| compound | space group | system | method | calculated smallest direct gap [eV] | lab value |
|---|---|---|---|---|---|
| Sb2S3 | P61 | at 2 GPa | PBE0@PBE | 2.355 | Sb2S3 (Pnma) at ambient pressure: smallest direct gap 1.72 eV (single crystal, direct, optical absorption) |